DFT results

## TaMo3S8 [#187], +3% strain applied along the [0001] axis
r2SCAN+D3(BJ) results
density of states within about 0.4 eV of the Fermi level: 0.165 states/eV per atom
energy relative to the unstrained cell: 2.334 meV/atom
uniaxial stress, positive in tension: 1.223 GPa

## W2MoVS8 [#25], -0.75% isotropic strain within the (010) plane
PBE+D3(BJ) results
density of states within about 0.4 eV of the Fermi level: 0.239 states/eV per atom
energy relative to the unstrained cell: 1.770 meV/atom
mean in-plane stress, positive in tension: -2.150 GPa

## TiTa2NbO8 [#35]
WC results
density of states within about 0.4 eV of the Fermi level: 0.436 states/eV per atom

## ordered Ta0.5Nb0.5O2 [#47], under 6 GPa pressure
r2SCAN results
density of states within about 0.4 eV of the Fermi level: 0.374 states/eV per atom